Computed values

zirconium titanium vanadium oxide ZrTi2VO8 (Cmm2) by revPBE (remark: doubtful: it includes the strain energy of another functional's geometry) => formation energy -2.9 eV/atom
rock-salt RbCl, P = 1.5 GPa by GW (G₀W₀@PBE) => theoretical smallest valence-to-conduction band gap at the same k-point 8.027 eV; vs measured: RbCl (rock salt, Fm-3m) at ambient pressure: band gap 8.5 eV (mostly low-temperature values)